Calculated properties

Formula, Case, Method, Remark, Result
reaction 1/2 [RhCl(CO)2]2(g) + 1/4 Si2H6(g) → Rh(s) + 1/2 SiCl2(g) + 2 CO(g) + 3/4 H2(g), -, ωB97M(2) with measured sublimation enthalpies, the same calculation in ωB97M-V missed its lab check, ΔH_r at 298 K 1.02 eV
β-Si3N4(0001) with 6.0 NH2 and 6.0 NH per nm², "recoil ejection of H from the surface, kick along the outward normal to the H atom, which has 1 H-N bond to the surface and is outermost, 1.50 nm² cell at 0 K", RPBE on r²SCAN geometries, not checked against measurements, frozen-geometry removal energy E_rem of neutral H 4.76 eV
N_W defect 5.1 Å beneath the Si-terminated surface of tetragonal WSi2(112), N moves off-site on relaxation, rev-vdW-DF2, -, vertical position of N above the clean surface's outermost atoms -4.59 angstrom; off-site relaxation distance of nitrogen 1.25 angstrom; d_min(N–Si) 1.75 angstrom; q_Bader(N) -2.29 e; maximal displacement magnitude among host atoms 0.55 angstrom
SiCl3OCH3 adspecies on the Si termination of NbSi2(10-12), -, optB88-vdW//rev-vdW-DF2, the same calculation in rev-vdW-DF2 missed its lab check, "ΔE_ads (negative for stable adsorption) -0.63 eV; formation energy referenced to gas-phase CH4, H2O, SiH4, HCl and H2 -2.98 eV"